With r2SCAN, we obtain for ordered LaIn0.25Ga0.75 (R-3m, no. 166) an indium 5p occupation number per atom of 1.8, a centre of gravity of the occupied In 5p states with respect to the Fermi energy of -1.51 eV, a gallium 4s occupation number per atom of 1.2, a centre of gravity of the occupied Ga 4s states with respect to the Fermi energy of -5.86 eV, a gallium 4p occupation number per atom of 1.9 and a centre of gravity of the occupied Ga 4p states with respect to the Fermi energy of -1.40 eV.

Calculations on Ni2CuSb (I4/mmm, no. 139) with r2SCAN yield a nickel 3d occupation number per atom of 9.0, a centre of gravity of the occupied Ni 3d states with respect to the Fermi energy of -1.99 eV, a copper 3d occupation number per atom of 9.8, a centre of gravity of the occupied Cu 3d states with respect to the Fermi energy of -3.13 eV, an antimony 5s occupation number per atom of 1.6 and a centre of gravity of the occupied Sb 5s states with respect to the Fermi energy of -11.13 eV.

With r2SCAN, we obtain for BaSr2In9 (R-3m, no. 166) a barium 5p occupation number per atom of 6.0, a centre of gravity of the occupied Ba 5p states with respect to the Fermi energy of -14.36 eV, an indium 5s occupation number per atom of 1.2, a centre of gravity of the occupied In 5s states with respect to the Fermi energy of -5.22 eV, an indium 5p occupation number per atom of 2.2 and a centre of gravity of the occupied In 5p states with respect to the Fermi energy of -2.91 eV.

With r2SCAN, we obtain for Y2CuGaGe2 (Pmm2, no. 25) an yttrium 4d occupation number per atom of 2.1, a centre of gravity of the occupied Y 4d states with respect to the Fermi energy of -2.37 eV, a copper 3d occupation number per atom of 9.7, a centre of gravity of the occupied Cu 3d states with respect to the Fermi energy of -3.61 eV, a gallium 4s occupation number per atom of 1.0 and a centre of gravity of the occupied Ga 4s states with respect to the Fermi energy of -7.75 eV.

With r2SCAN, we obtain for ErNi5Si3 (Pnma, no. 62) an erbium 5d occupation number per atom of 2.4, a centre of gravity of the occupied Er 5d states with respect to the Fermi energy of -3.26 eV, a nickel 3d occupation number per atom of 8.9, a centre of gravity of the occupied Ni 3d states with respect to the Fermi energy of -2.42 eV, a silicon 3p occupation number per atom of 3.1 and a centre of gravity of the occupied Si 3p states with respect to the Fermi energy of -4.22 eV.

Calculations on Ag2Ga5 (R-3m, no. 166) with r2SCAN yield a silver 4d occupation number per atom of 9.8, a centre of gravity of the occupied Ag 4d states with respect to the Fermi energy of -5.23 eV, a gallium 4s occupation number per atom of 1.3, a centre of gravity of the occupied Ga 4s states with respect to the Fermi energy of -5.39 eV, a gallium 4p occupation number per atom of 1.9 and a centre of gravity of the occupied Ga 4p states with respect to the Fermi energy of -4.26 eV.

With r²SCAN+rVV10, we obtain for V7S12 (C2/m) a vanadium 3d occupation number per atom of 3.9, a centre of gravity of the occupied V 3d states with respect to the Fermi energy of -2.40 eV, a sulfur 3p occupation number per atom of 4.5 and a centre of gravity of the occupied S 3p states with respect to the Fermi energy of -3.63 eV.

With r2SCAN, we obtain for Sr2Mg(OH)6 (P21/c, no. 14) an oxygen 2p occupation number per atom of 5.2, a barycentre of the filled part of the O 2p band referenced to the valence band edge E_v of -1.82 eV, a hydrogen 1s occupation number per atom of 0.3 and a barycentre of the filled part of the H 1s band referenced to the valence band edge E_v of -4.73 eV.

With r²SCAN+rVV10, we obtain for Ba3TiBi3 (Cmce) a barium 5p occupation number per atom of 6.0, a centre of gravity of the occupied Ba 5p states with respect to the Fermi energy of -14.42 eV, a titanium 3d occupation number per atom of 2.8, a centre of gravity of the occupied Ti 3d states with respect to the Fermi energy of -1.83 eV, a bismuth 6s occupation number per atom of 1.8 and a centre of gravity of the occupied Bi 6s states with respect to the Fermi energy of -10.68 eV.

With r2SCAN, we obtain for Sr2MgWO6 (C2/m, no. 12) a tungsten 5d occupation number per atom of 3.1, a barycentre of the filled part of the W 5d band referenced to the valence band edge E_v of -4.16 eV, an oxygen 2p occupation number per atom of 5.1 and a barycentre of the filled part of the O 2p band referenced to the valence band edge E_v of -2.07 eV.

With r²SCAN+rVV10, we obtain for C14H12CdO7 (Ima2, no. 46) a cadmium 4d occupation number per atom of 10, a barycentre of the filled part of the Cd 4d band referenced to the valence band edge E_v of -6.45 eV, a hydrogen 1s occupation number per atom of 0.6, a barycentre of the filled part of the H 1s band referenced to the valence band edge E_v of -6.10 eV, a carbon 2p occupation number per atom of 2.7 and a barycentre of the filled part of the C 2p band referenced to the valence band edge E_v of -4.75 eV.

Calculations on CaLaPd4Al2 (P-6m2, no. 187) with r2SCAN yield an aluminum 3p occupation number per atom of 2.2 and a centre of gravity of the occupied Al 3p states with respect to the Fermi energy of -2.87 eV.

With r2SCAN, we obtain for Hf2ZrGeO8 (I-42m, no. 121) a hafnium 5d occupation number per atom of 1.7, a barycentre of the filled part of the Hf 5d band referenced to the valence band edge E_v of -3.24 eV, a zirconium 4d occupation number per atom of 1.7, a barycentre of the filled part of the Zr 4d band referenced to the valence band edge E_v of -3.40 eV, a germanium 4s occupation number per atom of 0.6 and a barycentre of the filled part of the Ge 4s band referenced to the valence band edge E_v of -7.09 eV.

With r²SCAN+U+rVV10, we obtain for KCu2TcCl8 (P-1) a chlorine 3p occupation number per atom of 5.5 and a barycentre of the filled part of the Cl 3p band referenced to the valence band edge E_v of -2.90 eV.

With r2SCAN, we obtain for La2Au6Si3 (P-62m) a silicon 3p occupation number per atom of 3.1 and a centre of gravity of the occupied Si 3p states with respect to the Fermi energy of -3.73 eV.

With r²SCAN+rVV10, we obtain for C26H20Mn2N4O12P2 (P-1) a nitrogen 2p occupation number per atom of 3.3, a barycentre of the filled part of the N 2p band referenced to the valence band edge E_v of -5.33 eV, a hydrogen 1s occupation number per atom of 0.6, a barycentre of the filled part of the H 1s band referenced to the valence band edge E_v of -7.20 eV, a manganese 3d occupation number per atom of 5.2 and a barycentre of the filled part of the Mn 3d band referenced to the valence band edge E_v of -1.74 eV.

With r²SCAN+rVV10, we obtain for Cs5NbS4Br2 (Amm2) a cesium 5p occupation number per atom of 6.0, a barycentre of the filled part of the Cs 5p band referenced to the valence band edge E_v of -7.51 eV, a niobium 4d occupation number per atom of 3.8, a sulfur 3p occupation number per atom of 4.9, a barycentre of the filled part of the S 3p band referenced to the valence band edge E_v of -1.11 eV and a bromine 4p occupation number per atom of 5.8.

With r2SCAN, we obtain for La2ZnN2 (I4/mmm, no. 139) a lanthanum 5d occupation number per atom of 1.8, a centre of gravity of the occupied La 5d states with respect to the Fermi energy of -2.55 eV, a lanthanum 4f occupation number per atom of 0.2, a centre of gravity of the occupied La 4f states with respect to the Fermi energy of -2.34 eV, a zinc 3d occupation number per atom of 9.9 and a centre of gravity of the occupied Zn 3d states with respect to the Fermi energy of -7.69 eV.

With r²SCAN+U, we obtain for ZnCoRhO4 (Imma, no. 74) a zinc 3d occupation number per atom of 9.9, a barycentre of the filled part of the Zn 3d band referenced to the valence band edge E_v of -6.07 eV, a cobalt 3d occupation number per atom of 7.2, a barycentre of the filled part of the Co 3d band referenced to the valence band edge E_v of -3.15 eV, a rhodium 4d occupation number per atom of 7.3 and a barycentre of the filled part of the Rh 4d band referenced to the valence band edge E_v of -2.35 eV.

With r2SCAN, we obtain for LaYV2O8 (I-4m2, no. 119) a vanadium 3d occupation number per atom of 2.9, a barycentre of the filled part of the V 3d band referenced to the valence band edge E_v of -2.87 eV, an oxygen 2p occupation number per atom of 4.8 and a barycentre of the filled part of the O 2p band referenced to the valence band edge E_v of -1.81 eV.

Calculations on KTl2In3F12 (R-3m, no. 166) with r2SCAN yield a potassium 3p occupation number per atom of 6.0, a barycentre of the filled part of the K 3p band referenced to the valence band edge E_v of -10.48 eV, a thallium 6s occupation number per atom of 1.9, a barycentre of the filled part of the Tl 6s band referenced to the valence band edge E_v of -1.27 eV, a thallium 6p occupation number per atom of 0.4 and a barycentre of the filled part of the Tl 6p band referenced to the valence band edge E_v of -1.96 eV.

Calculations on Rb2ScSi4O10F (P21/m, no. 11) with r2SCAN yield a rubidium 4p occupation number per atom of 6.0, a barycentre of the filled part of the Rb 4p band referenced to the valence band edge E_v of -8.05 eV, a scandium 3d occupation number per atom of 1.1, a barycentre of the filled part of the Sc 3d band referenced to the valence band edge E_v of -2.48 eV, a silicon 3p occupation number per atom of 0.9 and a barycentre of the filled part of the Si 3p band referenced to the valence band edge E_v of -4.47 eV.

With r2SCAN, we obtain for Sr2IrZn6 (P-3m1, no. 164) an iridium 5d occupation number per atom of 8.7, a centre of gravity of the occupied Ir 5d states with respect to the Fermi energy of -2.19 eV, a zinc 3d occupation number per atom of 10 and a centre of gravity of the occupied Zn 3d states with respect to the Fermi energy of -7.41 eV.

Calculations on Pb7Fe7F34 (P-1, no. 2) with r²SCAN+U yield a fluorine 2p occupation number per atom of 5.7 and a barycentre of the filled part of the F 2p band referenced to the valence band edge E_v of -5.04 eV.